Au₅InP (space group #123) | DFT-PBEsol | enthalpy of formation 0.0 eV/atom
zincblende InSb (space group #216), uniaxial strain ε = +3.6% along [110] | DFT-PBEsol | strain energy 6.769 meV per atom | axial stress under uniaxial loading (tensile positive) 1.910 GPa
V₂NbRu (space group #123) | DFT (r2SCAN) | unit cell dimension a 4.330 Å | c-axis length 3.053 Å | ρ 8.582 g/cm³ | mean distance to the closest neighbouring atom 2.649 Å | mean bond length at the V site for 8-fold coordination 2.649 Å
Ta₃RuVN₅ (space group #156) | DFT (r2SCAN) | enthalpy of formation -0.8 eV/atom
TiTaAlN (space group #187) | DFT (LDA) | atomic volume 13 Å³/atom
MgBeZn₂O₄ (space group #121) | SevenNet-l3i5 (machine-learned potential) (remark: without LO-TO splitting) | ω_max(Γ) 637 cm^-1
Hf₃MoW₂N₆ (space group #155) | BEEF-vdW | electronic DOS in a window of about ±0.4 eV centered on the Fermi energy 0.430 states/eV per atom
Cd₂ZnSSe₂ (space group #44) | r2SCAN+SOC | atomic volume 25 Å³/atom
NiZnGa (space group #47) | hybrid DFT (HSE06) | wavenumber of the lowest-lying optical phonon at the Brillouin zone centre (negative if imaginary) 109.6 cm^-1
AuAlSiSe₄ (space group #82) | HSE12 | θD from elastic constants 237.1 K
NbAl (space group #227) | DFT-PBEsol (remark: without LO-TO splitting) | ω_max(Γ) 315 cm^-1
AgCdAlTe3 (space group Cm) | DFT (r2SCAN) | me* 0.13 m₀
Ga5PAs3Sb (space group Imm2) | vdW-DF (remark: doubtful: it includes the strain energy of another functional's geometry) | enthalpy of formation -0.3 eV/atom
RbSnAlF₆ (space group #1), using the CsSnAlF₆ cell parameters | DFT-PBEsol | mean distance to the closest neighbouring atom 1.978 Å | average nearest-neighbor distance at the 9-coordinate Rb site 3.094 Å
GeSn₉ (space group #160) | GFN1-xTB (tight binding) | isotropic shear modulus μ (Hill approximation) 17.77 GPa | Hill-averaged Young's modulus 48.46 GPa | C11 85.40 GPa | C12 46.31 GPa | C13 44.89 GPa | C33 88.41 GPa
KFePb₂O₆ (space group #146) | DFT (LDA) (remark: not the ground state; doubtful: it relaxed to a cell whose proportions differ from the given one's by over 8%) | electronic DOS in a window of about ±0.2 eV centered on the Fermi energy 0.460 states/eV per atom | spin polarization around the Fermi energy -53.21 % | largest on-site spin moment 1.494 Bohr magnetons
Hg₄SiGe₃ (space group #160) | DFT (r2SCAN) | electronic DOS in a window of about ±0.2 eV centered on the Fermi energy 0.423 states/eV per atom
La₃SnO (space group #221), ε_biax = -1.6% in the (001) plane | SevenNet-0 (machine-learned potential) | atomic volume 26 Å³/atom
FeMoAl (space group #164) | DFT-PBEsol (remark: not the ground state) | Hill-averaged Poisson ratio 0.346 | polycrystalline P-wave velocity 6.218 km/s | vt (polycrystal) 3.013 km/s | θD from elastic constants 424.7 K
cubic Na3Sb (space group Fm-3m), +1% uniaxial strain along [001], other dimensions held | DFT (LDA) | calculated smallest direct gap 0.540 eV [measured: unstrained Na3Sb (α, P63/mmc): band gap 1.1 eV]
MnAlPb (space group #107) | LDA (VWN) | electronic DOS in a window of about ±0.2 eV centered on the Fermi energy 0.752 states/eV per atom | avg. Fermi velocity vF 3.956 10⁵ m/s | spin polarization around the Fermi energy -41.07 % | largest on-site spin moment 2.874 Bohr magnetons
BeMn₃Se₄ (space group #8) | hybrid DFT (HSE06) | enthalpy of formation -1.0 eV/atom
GaSb₂BAs₄ (space group #156) | PET-OMAD-S (machine-learned potential) (remark: without LO-TO splitting) | ω_max(Γ) 545 cm^-1
Mg₃Hf₂TiZr₃Pd₃ (space group #35) | SOGGA | atomic volume 19 Å³/atom
Sn₅S₂Se₂Te (space group #160), ε_biax = +2.4% in the (10-10) plane | hybrid DFT (HSE06) (remark: doubtful: the cells may differ in a second way, such as a distortion that only some of them made, so their differences needn't come from the stated change) | calculated VBM–CBM gap 0.2 eV
AgSiSb (space group R3m) | DFT (r2SCAN) | directional harmonic mean hole mass ⟨1/mh*⟩⁻¹ 0.215 m₀
AgCuInGaTe₄ (space group #82) | vdW-DF-cx | enthalpy of formation -0.2 eV/atom
AuGaTe₂ (space group #156) | rVV10 | atomic volume 30 Å³/atom
P₂S₃ (space group #62) | HSE12 | calculated smallest direct gap 1.824 eV
Ta2TiC3 (space group I4/mmm) | hybrid DFT (HSE06) (remark: doubtful: it includes the strain energy of another functional's geometry) | enthalpy of formation -0.9 eV/atom
BaNaMg₂In₂ (space group #164) | LAK | atomic volume 32 Å³/atom
SnGeO₃ (space group #146) | r2SCAN+rVV10 | directional harmonic mean hole mass ⟨1/mh*⟩⁻¹ 0.697 m₀ | highest Γ-point phonon frequency of the simulation cell 679.6 cm^-1 | alloy formation enthalpy from the R-3 parent compounds Sn₂O₃ and Ge₂O₃ 18.38 meV per atom